Compound  Symmetry  System  Theory  Remark  Result
alpha-Ge  -  $\mathrm{Ti_{i}}$, at the measured lattice, charge +2, spin 1, about C3v symmetry, nucleus: Ge with 4 Ge at 2.45 to 2.57 Å and 1 Ti at 2.83 Å, 2.83 Å from the atom with the most spin, mean of 3 alike  r²SCAN on HSE06 geometries  a mean over unlike nuclei or directions  net spin on the atom (in its Voronoi cell) 0.039 electrons
a-Si$_{2}$N$_{2}$O carrying 1.7 NH$_{2}$, 3.4 OH and 3.4 NH groups per square nanometre  -  F atom (bonded to Hf; one of 2 alike) of intact adsorbed HfF4, surface coverage 0.85 nm⁻²  r²SCAN+rVV10  one small patch, and a learned potential made the glass; the surface is metastable, as it has a lower form  bond length F-Hf 1.91 Å; height above the adsorbate-free surface's top heavy atom 2.3 Å
wurtzite ZnO  -  $\mathrm{Hg_{Zn}}$, lowest-energy configuration for each charge state  DFT-r2SCAN  not checked against measurements  lowest principal value of the elastic dipole (positive if it expands the crystal) (charge 0) 8.7 eV; middle principal value of the elastic dipole (positive if it expands the crystal) (charge 0) 8.7 eV; highest principal value of the elastic dipole (positive if it expands the crystal) (charge 0) 8.9 eV
α-cristobalite SiO$_{2}$(101) slab bearing 4.9 single silanols (≡Si-OH) per square nanometer of surface  -  band of the torsion of OH bonded to Hf (one mode per cell) at the reacting site before the step Hf-O-H* + InMe3 → Hf-O-InMe2* + CH4 (earlier: HfCl4 binds at O-H and loses Cl as HCl, then H2O replaces the grafted group's Cl with OH, releasing HCl (three times)), 1.6 nm² supercell  r²SCAN+rVV10  less sure, as it couples to atoms that were held  share of the named motion in the band 76 %
monoclinic HfO$_{2}$  P2$_{1}$/c, no. 14  nearest-neighbor $\mathrm{Cu_{i}}$–$\mathrm{Sn_{Hf}}$ pair, charge +1, atom: Cu with 4 O at 1.92 to 2.41 Å, 1 Sn at 2.54 Å and 3 Hf at 2.68 to 2.82 Å, part of the defect  r²SCAN ΔSCF  such values missed their lab check, which had only other elements  core-level Cu 2p binding-energy shift (relative to Cu on Hf's site at charge -3) 3.04 eV; initial-state part of the Cu 2p shift (relative to Cu on Hf's site at charge -3) 3.29 eV; final-state (screening) part of the Cu 2p shift (relative to Cu on Hf's site at charge -3) -0.25 eV
indium zinc oxide (amorphous, 1 In per 1 Zn)  -  Zn atom (bonded to 4 O; 3.65 Å from the defect) (the lower in shift of 2 such) at an O vacancy (charge 0; the missing O was bonded to 1 In and 2 Zn; nearest metals Zn at 1.4 Å, Zn at 1.7 Å, In at 1.9 Å, Zn at 3.4 Å and Zn at 3.5 Å)  DFT-r2SCAN  not checked against measurements; a learned potential made the glass; with the core hole its sign may differ  initial-state Zn 1s binding-energy shift (relative to its element's mean in the defect-free film) 0.00 eV; initial-state Zn 1s binding-energy shift (relative to the same atom without the defect) -0.04 eV
thermal AB cycle for Ir ALD on Ir(100) (A: (MeCp)Ir(chd), B: H$_{2}$O)  -  doses: 10 Pa for 2 s then 100 Pa for 10 s, with 5 s purges, chd: 1,3-cyclohexadiene  a mean-field microkinetic model on RPBE//rev-vdW-DF2 (worse than guessing on published processes)  this model missed its lab check; the precursor already loosens a ligand as it lands; the model has no sink for the precursor's carbon, so any that stays limits growth; no growth of Ir; that may be false, as this functional puts deposition too far uphill  net Ir growth per cycle (100 °C) 0.00 atoms/nm²; net Ir growth per cycle (200 °C) 0.015 atoms/nm²
H_i near the Al$_{2}$O$_{3}$/InAs(001) interface with In termination  -  0.1 Å into the amorphous Al2O3 from interface 2, the lower cation-terminated (001) face of InAs against Al2O3, bonded to 1 O at charge +1, bonded to 1 O at charge -1  TASK  one site in one model; one charge is only metastable; includes a wider rearrangement of the stack; the H stays a proton, with its electrons on the stack's own atoms; an unsure charge correction; the same calculation in HSE06 missed its lab check  transition level above valence band of InAs (+1/-1) 0.78 eV
monoclinic ZrO$_{2}$  -  $\mathrm{Bi_{Zr}}$, charge 0, spin 1/2, about C1 symmetry, nucleus: O with 2 Zr at 2.07 to 2.09 Å and 1 Bi at 2.20 Å, 2.2 Å from the atom with the most spin  PBEsol on HSE06 geometries  this charge is never the stable one  isotropic ¹⁷O hyperfine coupling a -9.77 MHz; axial ¹⁷O hyperfine coupling b (A∥ = a + 2b) -11.9 MHz; quadrupole coupling eQVzz/h of ¹⁷O -2.19 MHz; net spin on the atom (in its Voronoi cell) 0.076 electrons
TiO$_{2}$-terminated tetragonal SrTiO$_{3}$ (001), bare before modification, with 2.5 O/nm² substituted by 2 F each  -  surface unit cell of 1.21 nm²  r²SCAN+rVV10  -  mean Bader charge before the modification (surface Sr bonded to 1 F of the added atoms) 1.62 e; mean Bader charge after the modification (surface Sr bonded to 1 F of the added atoms) 1.63 e; mean length of the intact back bonds to O before the modification (surface Sr bonded to 1 F of the added atoms) 2.691 Å; mean length of the intact back bonds to O after the modification (surface Sr bonded to 1 F of the added atoms) 2.711 Å
a-In–Ga–Zn–O with cation ratio In:Ga:Zn = 2:1:1  -  O atom (bonded to 2 Ga and 1 Zn; to 2 Ga and 2 Zn without the defect; 3.10 Å from the defect) at interstitial H (charge -1; as H on metal; nearest metals In at 1.8 Å, Ga at 1.9 Å, Ga at 2.7 Å, Ga at 3.2 Å and In at 3.2 Å)  DFT-r2SCAN  such values missed their lab check; a learned potential made the glass; the structure isn't a minimum in HSE06; usually not the lowest form at this charge; includes a lasting rearrangement of the glass  quadrupole coupling C_Q of ¹⁷O 4.96 MHz; field-gradient asymmetry η 0.30
wurtzite GaN  P63mc  As on N's site next to Mn on Ga's site, charge +2, spin 1, about C3v symmetry, nucleus: N with 1 Mn at 1.81 Å and 3 Ga at 2.01 to 2.03 Å, 1.81 Å from the atom with the most spin, mean of 3 alike  DFT-HSE06  -  principal ¹⁴N hyperfine value (smallest in size) 0.57 MHz; principal ¹⁴N hyperfine value (middle in size) -4.30 MHz; principal ¹⁴N hyperfine value (largest in size) -9.97 MHz; core-polarization part of the isotropic ¹⁴N hyperfine coupling 3.00 MHz
formation of HCO* and H* from HCHO* on the Rh(111) slab with Cp preadsorbed at a surface density of 1.9 nm⁻²  -  1.57 nm² surface supercell  optB88-vdW//rev-vdW-DF2  the same calculation in rev-vdW-DF2 missed its lab check on clean surfaces' barriers  activation barrier from the adsorbed reactant 0.17 eV; reverse activation barrier from the separately adsorbed products 0.62 eV
β-Si$_{3}$N$_{4}$(0001) with surface densities of 6.0 nm⁻² for NH$_{2}$ and 6.0 nm⁻² for NH  -  band of the twist of NH2 bonded to Ru and Si (mixed with the rock of CH3 bonded to C; 2 modes per cell) at the reacting site after the step Ru(dmbd)(CO)3 → Ru(dmbd)(CO)2* + CO (dmbd = 2,3-dimethylbutadiene), 1.5 nm² supercell  rev-vdW-DF2  such values missed their lab check in r2SCAN+rVV10; the product may have lower forms  harmonic wavenumber (intensity-weighted mean) 993 cm-1
Ta$_{5}$N$_{6}$  P6$_{3}$/mcm, no. 193  $\mathrm{O_{i}}$ diffusion, highest-lying saddle configuration for diffusion in 3D, oxygen neighboured by 3 Ta and 4 N, host nitrogen dislodged from lattice sites  DFT-r2SCAN  the real crystal is probably full of vacancies, unlike this ideal one; rough, from a coarse k-mesh  relaxation volume 13.5 Å³
CH$_{3}$CH$_{2}$CH$_{3}$* → CH$_{3}$CHCH$_{3}$* + H* on the Al-terminated NiAl(100) surface  -  -  harmonic transition-state theory on rev-vdW-DF2  this method missed its lab check on barriers  log10 of the forward rate constant in s⁻¹ (200 °C) 4.1; log10 of the forward rate constant in s⁻¹ (300 °C) 5.4; log10 of the forward rate constant in s⁻¹ (400 °C) 6.4; log10 of the backward rate constant in s⁻¹ (300 °C, per site at unit coverages) 0.7; log10 of the reaction probability per collision from the gas (300 °C) -7.2
Pca2_1 Hf$_{0.5}$Zr$_{0.5}$O$_{2}$:(La,Gd) with 6.25% La and 6.25% Gd on the cation sublattice and 3.12% charge-compensating V_O on the O sublattice  -  σ = 0, Hf$_{14}$Zr$_{14}$La$_{2}$Gd$_{2}$O$_{62}$ SQS (one configuration), homogeneous P reversal through Pbcm, O anions traversing the metal planes  DFT-r2SCAN  not checked against measurements  switching barrier 166.4 meV per formula unit; energy of the reversed state relative to the start, with the dopants left in place 36.9 meV per formula unit; spontaneous polarization (half the charge switched along c) 70.0 μC/cm²
interstitial H near the interface of amorphous HfO2 on monolayer WS2  -  0.4 Å into the monolayer WS2 from interface 2, bonded to 1 O at charge +1, bonded to 1 Hf at charge -1  HISS  one site in one model; one charge is only metastable; the same calculation in HSE06 missed its lab check  transition level above valence band of monolayer WS2 (+1/0) 4.48 eV; transition level above valence band of monolayer WS2 (+1/-1) 2.90 eV
aqueous conversion of [Sn(NH3)(H2O)4]²⁺ (roughly square pyramidal, singlet) to [Sn(NH3)(H2O)5]²⁺ (pentagonal pyramidal, singlet)  -  any H2O consumed or released counted as liquid water  r²SCAN-D4/SMD//B3LYP-D4 with no outer waters  not checked against measurements  standard Gibbs energy change at 25 °C 2.6 kJ/mol
reaction Cu(hfac)(cod)(g) + 4/3 (CH3)3CNH2(g) → Cu(s) + 11/8 cyclo[CHCHCHCHCHCHCHCH](g) + 4/3 CH3C(CH2)CH3(g) + 2 CO(g) + 2/3 N2(g) + 6 HF(g)  -  cod: 1,5-cyclooctadiene, hfac: hexafluoroacetylacetonate  ωB97M(2) with measured sublimation enthalpies  the same calculation in ωB97M-V missed its lab check  reaction enthalpy at 298 K 2.85 eV
amorphous InGaZnO4  -  H atom (neighbours Zn at 1.62 Å (which has 3 O), In at 1.91 Å (4 O); nearest O at 2.45 and 2.58 Å) at an O vacancy with one H 4.0 Å away (charge -1; as H on metal; the missing O was bonded to 1 In, 1 Ga and 1 Zn; the metals nearest to the vacant site are Ga at 1.4 Å, In at 1.7 Å, Zn at 2.2 Å, Zn at 3.3 Å and In at 3.5 Å)  LAK on r²SCAN geometries  such values missed their lab check, which had only other elements; a learned potential made the glass; metals trap two of the electrons, and in HSE06 such forms are almost never as stable as charge +1  quadrupole coupling C_Q of ²H 0.096 MHz; field-gradient asymmetry η 0.02
3C-SiC(001)-2×1 with the rest of the surface covered by H  -  reaction AlCl3(g) → AlCl2* + Cl* (dissociative adsorption) at the two atoms of one dimer (bare Si and bare Si), surface cell area 1.52 nm²  HSE06-D3(BJ)//r²SCAN+rVV10  r2SCAN+rVV10 missed its lab check on barriers; a higher saddle may lie on the way; the saddle covers only a later part of the step; the saddle covers only part of the step  reverse barrier 0.15 eV
clean (110) surface of InP  -  etch step *InCl2 + Cl2(g) → *InCl2-Cl + Cl (on 1 P), where Cl is shared with In (Cl2 splitting its Cl-Cl bond; once the site has reacted with 2 Cl2), surface unit cell of 1.47 nm²  RPBE//r²SCAN+rVV10  not checked against measurements; a barrierless path may exist; a higher saddle may lie on the way; a lower path may exist; the reference surface relaxed to a lower form; the saddle covers only a later part of the step  activation barrier (from the start of the path) 0.65 eV; transition-state energy (relative to the separated reactants) -1.93 eV
a-In–Ga–Zn–O with cation ratio In:Ga:Zn = 2:1:3  -  Ga atom (bonded to 4 O; 3.73 Å from the defect) at an O vacancy (charge 0; the missing O was bonded to 2 In and 2 Zn; nearest metals In at 1.6 Å, Zn at 1.8 Å, In at 2.3 Å, Zn at 2.5 Å and Zn at 3.4 Å)  LAK on r²SCAN geometries  such values missed their lab check; a learned potential made the glass  quadrupole coupling C_Q of ⁷¹Ga -8.7 MHz
tellurobismuthite (Bi$_{2}$Te$_{3}$)  -  $\mathrm{Ta_{Bi}}$  DFT-HSE06  -  distance from the Ta atom to its nearest neighbour, Te (charge +2) 2.73 Å; displacement of the Ta atom from the lattice site (charge +2) 0.18 Å; distance from the Ta atom to its nearest neighbour, Te (charge +1) 2.80 Å; displacement of the Ta atom from the lattice site (charge +1) 0.23 Å; distance from the Ta atom to its nearest neighbour, Te (charge 0) 2.83 Å; displacement of the Ta atom from the lattice site (charge 0) 0.24 Å
a-In–Ga–Zn–O with cation ratio In:Ga:Zn = 1:2:1  -  Ga atom (bonded to 5 O; 3.82 Å from the defect) at an O vacancy holding one H (charge -1; as H on metal; the missing O was bonded to 1 In and 2 Ga; nearest metals Ga at 1.9 Å, In at 2.0 Å, Ga at 2.5 Å, Zn at 2.7 Å and In at 3.1 Å)  HSE06 on r²SCAN geometries  such values missed their lab check; a learned potential made the glass; metals trap two of the electrons, and in HSE06 such forms are almost never as stable as charge +1; includes a lasting rearrangement of the glass  quadrupole coupling C_Q of ⁷¹Ga 20.1 MHz
excess K atom in non-crystalline Sc$_{2}$O$_{3}$  -  q = +1, ensemble mean over amorphous models, lowest-energy site in each  DFT-r2SCAN  this method missed its lab check; a learned potential made the glass  distance from K to its nearest atom 2.44 Å
non-defective Ga-O bond near the Al$_{2}$O$_{3}$-on-GaN(0001) interface  -  0.1 Å into the amorphous Al2O3 from interface 1, the Ga face, (0001), of GaN against Al2O3, total charge 0, reaction: Ga-O + H2O → Ga-OH + H-O  r²SCAN+rVV10  one path at one site in one model; an end point may not be fully relaxed; not checked against measurements  reaction energy (final less initial state) 0.03 eV
interstitial H in amorphous In-Si oxide (In:Si = 5:1)  -  mean over sites, Fermi level at the conduction band minimum, against ½H2  HISS  a learned potential made the glass; not checked against measurements; some of its traps are shallow in r2SCAN, and may ionise in a larger cell  formation energy (charge -1) 0.20 eV
anatase TiO$_{2}$  -  vanadium replacing Ti, spin magnetic moments of 1 and 2 μB in charge states 0 and -1, respectively  DFT-HSE06  such barriers missed their lab check, and real ones can be far lower  classical capture barrier from the configuration-coordinate curves (electron capture at charge 0) 0.02 eV; Marcus capture barrier (electron capture at charge 0) 0.02 eV
amorphous In-Ga oxide (In:Ga = 3:1)  -  O atom (bonded to 3 In and 1 Ga; 2.70 Å from the defect) at an O vacancy holding one H (charge +1; as H on metal; the missing O was bonded to 3 In and 1 Ga; nearest metals In at 2.0 Å, In at 2.4 Å, Ga at 2.5 Å, In at 2.6 Å and In at 2.8 Å)  DFT-r2SCAN  such values missed their lab check; a learned potential made the glass; includes a lasting rearrangement of the glass  quadrupole coupling C_Q of ¹⁷O -2.80 MHz; field-gradient asymmetry η 0.67
beta-Ga$_{2}$O$_{3}$  -  nearest-neighbor $\mathrm{H_{i}}$–$\mathrm{Li_{Ga}}$ pair, Ga sublattice position coordinated by 4 O atoms, mean separation 1.84 Å, total spin magnetization 2 μB (charge state +1), 1 μB (charge state 0)  DFT-HSE06  the carrier changes its orbital on the way; such barriers missed their lab check, and real ones can be far lower  Marcus capture barrier (electron capture at charge +1) 0.81 eV